Calculated properties

chd adsorbed on Ru(10-15), chd: 1,3-cyclohexadiene; optB88-vdW//rev-vdW-DF2 (remark: the same calculation in rev-vdW-DF2 missed its lab check); adsorption energy (negative if bound) -2.97 eV; formation energy (against CH4(g) and H2(g)) 3.54 eV